Computed values

Calculations on a 3-atom Ag cluster on bare Si(100), with buckled dimers (p(2×2)) (lowest flat-lying form) with r2SCAN+rVV10 (remark: may include a change of the surface itself) yield a shortest Ag-Ag distance within the cluster of 2.73 Å, a shortest distance to a surface Si atom of 2.49 Å, a net Bader charge on the cluster of 0.05 e, a net Hirshfeld spin moment on the cluster of 0.0 μB and an adhesion energy against the free cluster frozen in this shape (positive if bound) of 6.03 eV.

Calculations on a 3-atom Ag cluster on TiN(111), with a full layer of F in the places of the next N (lowest heaped or upright form) with r2SCAN+rVV10 (remark: an idealized termination) yield a shortest Ag-Ag distance within the cluster of 2.61 Å, a shortest distance to a surface F atom of 2.41 Å, a net Bader charge on the cluster of 0.62 e, a net Hirshfeld spin moment on the cluster of 0.2 μB and an adhesion energy against the free cluster frozen in this shape (positive if bound) of 0.84 eV.

Calculations on a 6-atom silver nucleus on the clean GaAs(110) surface (most favorable lying-down configuration) with r2SCAN+rVV10 (remark: the flat form isn't level) yield a shortest Ag-Ag distance within the cluster of 2.71 Å, a shortest distance to a surface As atom of 2.53 Å, a net Bader charge on the cluster of 0.26 e, a net Hirshfeld spin moment on the cluster of 0.0 μB and an adhesion energy against the free cluster frozen in this shape (positive if bound) of 8.32 eV.

Calculations on a 4-atom Ag cluster on bare α-Al2O3(0001) (lowest flat-lying form) with r2SCAN+rVV10 (remark: the flat form isn't level) yield a shortest Ag-Ag distance within the cluster of 2.73 Å, a shortest distance to a surface O atom of 2.46 Å, a net Bader charge on the cluster of 0.01 e, a net Hirshfeld spin moment on the cluster of 0.0 μB and an adhesion energy against the free cluster frozen in this shape (positive if bound) of 3.61 eV.

Calculations on Ag_3 cluster on α-cristobalite SiO₂(101) with 4.9 single silanols per nm² (lowest-energy non-flat-lying structure) with r2SCAN+rVV10 yield a shortest Ag-Ag distance within the cluster of 2.63 Å, a shortest distance to a surface O atom of 2.33 Å, a net Bader charge on the cluster of 0.08 e, a net Hirshfeld spin moment on the cluster of 0.9 μB and an adhesion energy against the free cluster frozen in this shape (positive if bound) of 1.21 eV.

With r2SCAN+rVV10, we obtain for Ag_4/WC(0001)-W (clean surface, W-terminated) (most favorable lying-down configuration) a shortest Ag-Ag distance within the cluster of 2.82 Å, a shortest distance to a surface W atom of 2.74 Å, a net Bader charge on the cluster of -0.91 e, a net Hirshfeld spin moment on the cluster of 0.0 μB and an adhesion energy against the free cluster frozen in this shape (positive if bound) of 7.79 eV.

With r2SCAN+rVV10, we obtain for Ag_5/m-HfO₂(1̄11) (clean surface) (lowest-energy non-flat-lying structure) (remark: the heaped form may be barely stable, or a saddle) a shortest Ag-Ag distance within the cluster of 2.56 Å, a shortest distance to a surface O atom of 2.12 Å, a net Bader charge on the cluster of 0.11 e, a net Hirshfeld spin moment on the cluster of 0.6 μB and an adhesion energy against the free cluster frozen in this shape (positive if bound) of 3.17 eV.

Calculations on a 4-atom silver nucleus on the clean NiAl(110) surface (most favorable lying-down configuration) with r2SCAN+rVV10 yield a shortest Ag-Ag distance within the cluster of 2.85 Å, a shortest distance to a surface Al atom of 2.59 Å, a net Bader charge on the cluster of -0.93 e, a net Hirshfeld spin moment on the cluster of 0.0 μB and an adhesion energy against the free cluster frozen in this shape (positive if bound) of 7.98 eV.

Calculations on silver cluster (n = 5) on a bare TaN(100) substrate in the distorted cubic phase (most favorable lying-down configuration) with GGA-PBEsol (remark: a soft, vacancy-free slab, unlike the real crystal) yield a shortest Ag-Ag distance within the cluster of 2.67 Å, a shortest distance to a surface N atom of 2.53 Å, a net Bader charge on the cluster of -0.82 e, a net Hirshfeld spin moment on the cluster of 0.0 μB and an adhesion energy against the free cluster frozen in this shape (positive if bound) of 5.64 eV.

Calculations on Ag_5 on bare Ge(100)-p(2×2) featuring buckled surface dimers, no passivation (lowest-energy non-flat-lying structure) with r2SCAN+rVV10 (remark: may include a change of the surface itself; an atom lies within the surface) yield a shortest Ag-Ag distance within the cluster of 2.67 Å, a shortest distance to a surface Ge atom of 2.58 Å, a net Bader charge on the cluster of 0.41 e, a net Hirshfeld spin moment on the cluster of 0.0 μB and an adhesion energy against the free cluster frozen in this shape (positive if bound) of 6.48 eV.

Calculations on Ag cluster with 3 atoms on W(110) (most favorable lying-down configuration) with r2SCAN+rVV10 yield a shortest Ag-Ag distance within the cluster of 2.90 Å, a shortest distance to a surface W atom of 2.70 Å, a net Bader charge on the cluster of -0.57 e, a net Hirshfeld spin moment on the cluster of 0.0 μB and an adhesion energy against the free cluster frozen in this shape (positive if bound) of 7.21 eV.

With r2SCAN+rVV10, we obtain for a 4-atom Ag cluster on Ru(0001), with a full layer of H in fcc hollows (most favorable lying-down configuration) a shortest Ag-Ag distance within the cluster of 2.74 Å, a shortest distance to a surface H atom of 2.09 Å, a net Bader charge on the cluster of 0.59 e, a net Hirshfeld spin moment on the cluster of 0.0 μB and an adhesion energy against the free cluster frozen in this shape (positive if bound) of 4.44 eV.

Calculations on a 5-atom silver nucleus on the clean ZrN(100) surface (most favorable lying-down configuration) with r2SCAN+rVV10 yield a shortest Ag-Ag distance within the cluster of 2.69 Å, a shortest distance to a surface N atom of 2.69 Å, a net Bader charge on the cluster of -1.61 e, a net Hirshfeld spin moment on the cluster of 0.0 μB and an adhesion energy against the free cluster frozen in this shape (positive if bound) of 6.40 eV.

Calculations on a 4-atom silver nucleus on the clean MgO(100) surface (lowest-energy non-flat-lying structure) with r2SCAN+rVV10 yield a shortest Ag-Ag distance within the cluster of 2.60 Å, a shortest distance to a surface O atom of 2.21 Å, a net Bader charge on the cluster of -0.25 e, a net Hirshfeld spin moment on the cluster of 0.0 μB and an adhesion energy against the free cluster frozen in this shape (positive if bound) of 1.85 eV.

Calculations on Ag cluster with 6 atoms on Mo(110) (lowest-energy non-flat-lying structure) with r2SCAN+rVV10 yield a shortest Ag-Ag distance within the cluster of 2.66 Å, a shortest distance to a surface Mo atom of 2.72 Å, a net Bader charge on the cluster of -1.08 e, a net Hirshfeld spin moment on the cluster of 0.0 μB and an adhesion energy against the free cluster frozen in this shape (positive if bound) of 10.31 eV.

With r2SCAN+rVV10, we obtain for Ag cluster with 4 atoms on Ir(111) (most favorable lying-down configuration) a shortest Ag-Ag distance within the cluster of 2.83 Å, a shortest distance to a surface Ir atom of 2.73 Å, a net Bader charge on the cluster of 0.53 e, a net Hirshfeld spin moment on the cluster of 0.0 μB and an adhesion energy against the free cluster frozen in this shape (positive if bound) of 7.63 eV.